Compound & Case & Theory & Remark & Isotropic ³¹P hyperfine coupling constant [MHz] & ³¹P anisotropic hyperfine coupling constant b (A∥ = a + 2b) [MHz] \\
\hline
zircon-type HfSiO$_4$ & substitutional phosphorus on the silicon site paired with substitutional phosphorus on the silicon site, charge -1, spin 1/2, about C1 symmetry, nucleus: P with 4 O at 1.68 to 1.74 Å and 1 P at 2.23 Å, part of the defect and with the most spin & r²SCAN on HSE06 geometries & this charge is never the stable one; the isotropic part lacks core polarization & 2714 & 126 \\